Crystal  Symmetry  Case  Method  Result
MgHg3S4 (magnesium mercury sulfide)  R3m  -  GW (G0W0 from r²SCAN)  calculated energy band gap 0.74 eV
HfZr4CN4  R3m  +1% [1-100] uniaxial strain  PBEsol  cell volume per atom 12.0 Å³ per atom
ZrFeSi (zirconium iron silicide)  P4/nmm  -  r2SCAN  enthalpy of formation -0.61 eV per atom
PdPt5  C2/m  -0.75% uniaxial strain along [010]  r2SCAN  cell volume per atom 15.2 Å³ per atom